Computed values

r2SCAN ΔSCF on r2SCAN+rVV10 geometries predicts that a surface Hf atom (bonded to 4 O, and to 2 F of the adsorbate; 0.8 Å below the adsorbate-free surface's top heavy atom) beside intact adsorbed SiF4 on bare monoclinic HfO2(001) (coverage 0.95 per nm²) (remark: its lab check passed, but had no case like this; the surface is metastable, as it has a lower form; at best metastable, as a reacted form is lower; a bond of the surface opens; less sure for a transition metal in a compound) has a Hf 4f7/2 BE shift from the substrate signal of 0.43 eV, an initial-state term of ΔEB(Hf 4f7/2) relative to the substrate line of 0.11 eV and a final-state contribution to the Hf 4f7/2 core-level shift relative to the substrate peak of 0.32 eV.